Calculated properties

PBE+D2 predicts that a freestanding sheet of arsenic(III) sulfide (As₂S₃) (P1̄) (layer number N = 1) (remark: doubtful: it includes the strain energy of another functional's geometry) has a formation energy of -0.07 eV per atom.
PBEsol+D3 predicts that Ga₂TeSe (R3m) has a formation energy of -0.42 eV per atom.